Calculated properties

crystal  system  theory  remark  harmonic wavenumber [cm-1]
α-cristobalite SiO2(101) with 4.9 single silanols per nm²  band of the wag of CH2 bonded to C and Ru (mixed with the bend of OH bonded to Si; the lower in wavenumber of 2 such; one mode per cell) at the reacting site after the step O-H* + Ru(EtCp)(dmpd) → O-Ru(dmpd)* + EtCpH (dmpd = 2,4-dimethylpentadienyl), 1.6 nm² cell  PBEsol  such values missed their lab check in r2SCAN+rVV10; the product may have lower forms  976